With PET-OMat-S (machine-learned potential), we obtain for VWCN (P3m1) a bulk modulus of 338 GPa. With DFT (PBEsol), we obtain for Au1 K2 Li1 S2 (No. 12) a bulk modulus of 17 GPa. With MACE-MPA-0 (machine-learned potential), we obtain for Ca1 O2 Pb1 S1 (No. 99) a bulk modulus of 54 GPa. Calculations on Ba1 Ca1 Ge4 S10 (No. 1) with SevenNet-l3i5 (machine-learned potential) yield a bulk modulus of 29 GPa. Calculations on Al1 O6 Sr2 V1 (No. 225) with DFT (PBEsol) yield a bulk modulus of 186 GPa. Calculations on Ca1 F6 W1 (No. 149) with DFT (PBEsol) yield a bulk modulus of 32 GPa. Calculations on AgCr4NiTe8 (F-43m) with DFT (PBEsol) yield a bulk modulus of 67 GPa. Calculations on Ba4 Sr1 Te5 (No. 166) with rev-vdW-DF2 yield a bulk modulus of 34 GPa. Calculations on Mn2Fe7 (P-31m) with DFT (PBEsol) (remark: not the ground state; doubtful) yield a bulk modulus of 319 GPa. Calculations on Nb1 Si2 Ta2 (No. 127) with DFT (PBEsol) yield a bulk modulus of 217 GPa. With PET-MAD-S 1.6 (machine-learned potential), we obtain for P2 Sc1 Si2 Zr1 (No. 99) a bulk modulus of 106 GPa. With DFT (PBEsol), we obtain for Ba1 Co1 La1 O4 (No. 107) a bulk modulus of 119 GPa.